{"compound": "thermal ALD of HfSi on Si-terminated HfSi(210) (axes b < c < a) from HfCp2Cl2, then SiH4", "system": "doses: 10 Pa for 2 s then 100 Pa for 10 s, with 5 s purges", "method": "a mean-field microkinetic model on RPBE//rev-vdW-DF2 (worse than guessing on published processes)", "remark": "this model missed its lab check; the model has no sink for the precursor's carbon, so any that stays limits growth; no growth of HfSi; that may be false, as this functional puts deposition too far uphill", "net Hf GPC at 100 °C [atoms/nm²]": 0.00, "net Si GPC at 100 °C [atoms/nm²]": 0.00, "net Hf GPC at 200 °C [atoms/nm²]": 0.00, "net Si GPC at 200 °C [atoms/nm²]": 0.00}